Computed values

We ran r²SCAN on V2MnSe3 in P63/mmc and found that its formation enthalpy is -0.98 eV atom⁻¹. We ran r²SCAN on Zr2Y2Ba3Si16N28 in Pm and found that its formation enthalpy is -1.42 eV atom⁻¹. We ran r²SCAN on BaTa2O6 in Pmma and found that its formation enthalpy is -3.26 eV atom⁻¹. We ran r²SCAN on Hf6RbN7 in P3m1 and found that its formation enthalpy is -1.74 eV atom⁻¹. When ZnCa8Ba7O16 in P21 is calculated with r2SCAN0, the formation enthalpy is -2.82 eV atom⁻¹. We ran HSE06 on Si4P2S5 in P42/mcm and found that its formation enthalpy is -0.56 eV atom⁻¹. We ran r2SCAN+rVV10 on Hf12Cs3N16 in P321 and found that its formation enthalpy is -1.74 eV atom⁻¹. We ran r2SCAN+rVV10 on Ra(NO3)2 in P21/m (no spin) and found that its formation enthalpy is -1.18 eV atom⁻¹. We ran r²SCAN on needle-like SrHfSe3 in Pnma and found that its formation enthalpy is -1.85 eV atom⁻¹. We ran r²SCAN on Zn15GeS16 in I-43m and found that its formation enthalpy is -0.90 eV atom⁻¹. When Sc2BaSe4 in Pnma is calculated with r2SCAN+rVV10, the formation enthalpy is -2.14 eV atom⁻¹. When Ti2GeO6 in I4/m is calculated with r²SCAN, the formation enthalpy is -2.77 eV atom⁻¹. We ran r2SCAN+rVV10 on GaCuGeTe4 in I-4 and found that its formation enthalpy is -0.20 eV atom⁻¹. When NiCu2AgAuAl2 in P4/nmm is calculated with r²SCAN, the formation enthalpy is -0.30 eV atom⁻¹. Experimentally, CsF (Fm-3m) has a formation enthalpy of -127 kcal/mol (rock salt). When B1 CsF is calculated with r2SCAN+rVV10, the formation enthalpy is -2.92 eV atom⁻¹. We ran r²SCAN on Tc4Ti2Sc in R-3m and found that its formation enthalpy is -0.41 eV atom⁻¹. When Hf2BaN3 in P63/mmc is calculated with r²SCAN, the formation enthalpy is -1.57 eV atom⁻¹. When Ta2C (P-3m1) is measured, the formation enthalpy is -210 kJ/mol, or -0.72 eV/atom (298.15 K). We ran r²SCAN on Ta2C in R-3m and found that its formation enthalpy is -0.58 eV atom⁻¹. We ran r²SCAN on Cu2SiTe3 in Cc and found that its formation enthalpy is -0.11 eV atom⁻¹. We ran r²SCAN on Ru36La12Si23C in P-6m2 and found that its formation enthalpy is -0.66 eV atom⁻¹. When TaBi6O12 in R-3 is calculated with r²SCAN, the formation enthalpy is -1.58 eV atom⁻¹. When Ni48Si12CAs4 in R-3m (no spin) is calculated with r²SCAN, the formation enthalpy is -0.32 eV atom⁻¹. We ran r²SCAN on cubic FeBaO3 in Pm-3m and found that its formation enthalpy is -2.20 eV atom⁻¹. When ordered YGa0.5Al0.5O3 in P21/c is calculated with r²SCAN, the formation enthalpy is -3.31 eV atom⁻¹.